Simulation summary

With LAK on r²SCAN geometries, we obtain for an In atom (bonded to 5 O; 3.30 Å from the defect) at an O vacancy (charge 0; the missing O was bonded to 1 In, 1 Ga and 1 Zn; nearest metals Ga at 1.6 Å, In at 1.6 Å, Zn at 2.0 Å, In at 3.3 Å and Zn at 3.4 Å) in amorphous In-Ga-Zn oxide (In:Ga:Zn = 2:1:2) (remark: such values missed their lab check, which had only other elements; a learned potential made the glass) a ¹¹⁵In quadrupolar coupling constant C_Q of -205 MHz.
Calculations on the reaction Ru(Me-amd)2(CO)2* → Ru(Me-amd)2(CO)* + CO* on Ru(10-15) precovered with 11.8 H per nm² (1.69 nm² cell, Me-amd: N,N'-dimethylacetamidinate) with RPBE//rev-vdW-DF2 (remark: an adsorbed state may be short-lived; DFT didn't follow the whole path) yield a forward activation barrier from the adsorbed reactant of 0.42 eV.